Simulation summary

According to r2SCAN meta-GGA, epsilon1-Cu3Ge (space group Pmmn) (r2SCAN structure, axes a < c < b) has a (ρ₀λ)_a, constant mean free path of 8.60 ×10⁻¹⁶ Ω m², a b-axis ρ₀λ figure of merit in the constant-mean-free-path approximation of 9.20 ×10⁻¹⁶ Ω m², a ρ₀λ product along c (constant mean free path approximation) of 11.1 ×10⁻¹⁶ Ω m² and a ρλ product (constant mean free path, from the direction-averaged conductivity) of 9.52 ×10⁻¹⁶ Ω m².

At the r2SCAN meta-GGA level, In$_{7}$K$_{2}$Sr (space group Cmcm) (r²SCAN geometry, a < b < c setting) shows a (ρ₀λ)_a, constant mean free path of 33.7 ×10⁻¹⁶ Ω m², a b-axis ρ₀λ figure of merit in the constant-mean-free-path approximation of 47.4 ×10⁻¹⁶ Ω m², a ρ₀λ product along c (constant mean free path approximation) of 51.1 ×10⁻¹⁶ Ω m² and a ρλ product (constant mean free path, from the direction-averaged conductivity) of 42.6 ×10⁻¹⁶ Ω m².

At the r2SCAN with spin–orbit coupling level, IrSnZr (space group P$\bar{6}$2m) (r2SCAN-optimized geometry) shows a (ρ₀λ)_a, constant mean free path of 427 ×10⁻¹⁶ Ω m², a ρ₀λ product along c (constant mean free path approximation) of 14.3 ×10⁻¹⁶ Ω m² and a ρλ product (constant mean free path, from the direction-averaged conductivity) of 40.3 ×10⁻¹⁶ Ω m².

According to r2SCAN meta-GGA, Ca3Au4 (space group R-3) (r2SCAN structure) has a (ρ₀λ)_a, constant mean free path of 24.3 ×10⁻¹⁶ Ω m², a ρ₀λ product along c (constant mean free path approximation) of 20.0 ×10⁻¹⁶ Ω m² and a ρλ product (constant mean free path, from the direction-averaged conductivity) of 22.7 ×10⁻¹⁶ Ω m².

According to DFT (PBEsol), titanium tin carbide MAX phase (space group P6$_{3}$/mmc) (r2SCAN-optimized geometry) has a (ρ₀λ)_a, constant mean free path of 10.7 ×10⁻¹⁶ Ω m², a ρ₀λ product along c (constant mean free path approximation) of 26.6 ×10⁻¹⁶ Ω m² and a ρλ product (constant mean free path, from the direction-averaged conductivity) of 13.3 ×10⁻¹⁶ Ω m².

At the TASK level, Li2AuGa (space group F-43m) (remark: not checked against measurements) shows a product of bulk resistivity and electron mean free path, ρ₀λ, for constant mean free path of 9.03 ×10⁻¹⁶ Ω m².

At the TASK level, Mo$_{2}$Zr Laves phase (remark: not checked against measurements) shows a product of bulk resistivity and electron mean free path, ρ₀λ, for constant mean free path of 12.0 ×10⁻¹⁶ Ω m².

At the r2SCAN meta-GGA level, PtSc$_{2}$ (space group Pnma) (structure optimized with r2SCAN, axes chosen so that c > a > b) shows a (ρ₀λ)_a, constant mean free path of 34.8 ×10⁻¹⁶ Ω m², a b-axis ρ₀λ figure of merit in the constant-mean-free-path approximation of 16.4 ×10⁻¹⁶ Ω m², a ρ₀λ product along c (constant mean free path approximation) of 19.5 ×10⁻¹⁶ Ω m² and a ρλ product (constant mean free path, from the direction-averaged conductivity) of 21.3 ×10⁻¹⁶ Ω m².

According to DFT (PBEsol), β-copper(II) selenide (r²SCAN geometry, a < b < c setting) has a (ρ₀λ)_a, constant mean free path of 16.3 ×10⁻¹⁶ Ω m², a b-axis ρ₀λ figure of merit in the constant-mean-free-path approximation of 18.7 ×10⁻¹⁶ Ω m², a ρ₀λ product along c (constant mean free path approximation) of 118 ×10⁻¹⁶ Ω m² and a ρλ product (constant mean free path, from the direction-averaged conductivity) of 24.3 ×10⁻¹⁶ Ω m².

At the r2SCAN meta-GGA level, AuHf (space group P4/nmm) (r2SCAN-optimized geometry) shows a (ρ₀λ)_a, constant mean free path of 12.4 ×10⁻¹⁶ Ω m², a ρ₀λ product along c (constant mean free path approximation) of 23.0 ×10⁻¹⁶ Ω m² and a ρλ product (constant mean free path, from the direction-averaged conductivity) of 14.7 ×10⁻¹⁶ Ω m².

According to LAK, zirconium carbosulfide MAX phase (space group P6$_{3}$/mmc) (r2SCAN-optimized geometry) has a (ρ₀λ)_a, constant mean free path of 23.9 ×10⁻¹⁶ Ω m², a ρ₀λ product along c (constant mean free path approximation) of 50.9 ×10⁻¹⁶ Ω m² and a ρλ product (constant mean free path, from the direction-averaged conductivity) of 29.1 ×10⁻¹⁶ Ω m².

At the TASK level, Cu$_{4}$InMg (space group F$\bar{4}$3m) (remark: not checked against measurements) shows a product of bulk resistivity and electron mean free path, ρ₀λ, for constant mean free path of 8.80 ×10⁻¹⁶ Ω m².

According to RPBE, MgIn3 (space group Pm-3m) (remark: not checked against measurements) has a product of bulk resistivity and electron mean free path, ρ₀λ, for constant mean free path of 9.84 ×10⁻¹⁶ Ω m².

According to DFT (PBEsol), Hg$_{2}$Sn$_{2}$Sr (space group C2/m) (relaxed using the r2SCAN functional, b the shortest axis and a the longest) has a ρλ product (constant mean free path, from the direction-averaged conductivity) of 38.2 ×10⁻¹⁶ Ω m².

At the LAK level, famatinite-type Cu$_{3}$SbSe$_{4}$ (r2SCAN-optimized geometry) shows a (ρ₀λ)_a, constant mean free path of 63.7 ×10⁻¹⁶ Ω m², a ρ₀λ product along c (constant mean free path approximation) of 91.7 ×10⁻¹⁶ Ω m² and a ρλ product (constant mean free path, from the direction-averaged conductivity) of 70.9 ×10⁻¹⁶ Ω m².

At the r2SCAN meta-GGA level, Ni$_{2}$SeTaTe (space group Pnma) (structure optimized with r2SCAN, axes chosen so that c > a > b) (remark: without dispersion, so weakly bound layers or chains may lie too far apart) shows a (ρ₀λ)_a, constant mean free path of 12.9 ×10⁻¹⁶ Ω m², a b-axis ρ₀λ figure of merit in the constant-mean-free-path approximation of 16.7 ×10⁻¹⁶ Ω m², a ρ₀λ product along c (constant mean free path approximation) of 588 ×10⁻¹⁶ Ω m² and a ρλ product (constant mean free path, from the direction-averaged conductivity) of 21.5 ×10⁻¹⁶ Ω m².

According to r2SCAN meta-GGA, Ag$_{2}$AlLi (space group Fm$\bar{3}$m) (remark: not checked against measurements) has a product of bulk resistivity and electron mean free path, ρ₀λ, for constant mean free path of 8.77 ×10⁻¹⁶ Ω m².

At the LAK level, Te$_{2}$Y (space group P4/nmm) (r2SCAN-optimized geometry) (remark: without dispersion, so weakly bound layers or chains may lie too far apart) shows a (ρ₀λ)_a, constant mean free path of 18.5 ×10⁻¹⁶ Ω m², a ρ₀λ product along c (constant mean free path approximation) of 10200 ×10⁻¹⁶ Ω m² and a ρλ product (constant mean free path, from the direction-averaged conductivity) of 27.7 ×10⁻¹⁶ Ω m².

According to r2SCAN with spin–orbit coupling, Rh$_{3}$Si$_{2}$Y (space group P6/mmm) (r2SCAN-optimized geometry) has a (ρ₀λ)_a, constant mean free path of 38.9 ×10⁻¹⁶ Ω m², a ρ₀λ product along c (constant mean free path approximation) of 7.92 ×10⁻¹⁶ Ω m² and a ρλ product (constant mean free path, from the direction-averaged conductivity) of 16.9 ×10⁻¹⁶ Ω m².

According to r2SCAN meta-GGA, Ga$_{3}$Nb$_{5}$ (space group I4/mcm) (r2SCAN-optimized geometry) has a (ρ₀λ)_a, constant mean free path of 31.6 ×10⁻¹⁶ Ω m², a ρ₀λ product along c (constant mean free path approximation) of 13.6 ×10⁻¹⁶ Ω m² and a ρλ product (constant mean free path, from the direction-averaged conductivity) of 22.0 ×10⁻¹⁶ Ω m².

According to HSE06 hybrid DFT, α-MgPd$_{3}$ (space group I4/mmm) (r2SCAN-optimized geometry) has a (ρ₀λ)_a, constant mean free path of 12.0 ×10⁻¹⁶ Ω m², a ρ₀λ product along c (constant mean free path approximation) of 20.9 ×10⁻¹⁶ Ω m² and a ρλ product (constant mean free path, from the direction-averaged conductivity) of 14.0 ×10⁻¹⁶ Ω m².

According to r2SCAN meta-GGA, C14 Laves phase Cu$_{3}$Mg$_{2}$Si (r2SCAN-optimized geometry) has a (ρ₀λ)_a, constant mean free path of 20.6 ×10⁻¹⁶ Ω m², a ρ₀λ product along c (constant mean free path approximation) of 9.28 ×10⁻¹⁶ Ω m² and a ρλ product (constant mean free path, from the direction-averaged conductivity) of 14.7 ×10⁻¹⁶ Ω m².

According to LAK, Al$_{2}$Au$_{3}$Sr (space group Pnma) (relaxed using the r2SCAN functional, b the shortest axis and a the longest) has a (ρ₀λ)_a, constant mean free path of 26.7 ×10⁻¹⁶ Ω m², a b-axis ρ₀λ figure of merit in the constant-mean-free-path approximation of 20.0 ×10⁻¹⁶ Ω m², a ρ₀λ product along c (constant mean free path approximation) of 22.6 ×10⁻¹⁶ Ω m² and a ρλ product (constant mean free path, from the direction-averaged conductivity) of 22.8 ×10⁻¹⁶ Ω m².

According to r2SCAN with spin–orbit coupling, AgLuSi (space group P$\bar{6}$2m) (r2SCAN-optimized geometry) has a (ρ₀λ)_a, constant mean free path of 107 ×10⁻¹⁶ Ω m², a ρ₀λ product along c (constant mean free path approximation) of 51.2 ×10⁻¹⁶ Ω m² and a ρλ product (constant mean free path, from the direction-averaged conductivity) of 78.5 ×10⁻¹⁶ Ω m².